[r2SCAN + Landauer transport] Ta at the Σ9 (221)[1-10] symmetric tilt grain boundary in fcc Rh, substituting for Rh, 2.31 solute atoms per nm² (remark: this method missed its lab check on pure metals' clean boundaries; may not be converged): specific resistance added to the clean boundary's = 0.113 fΩ m², specific resistance = 0.517 fΩ m², mean electron reflection probability = 53.9 %, Landauer conductance per area = 1.042 ×10¹⁵ S/m²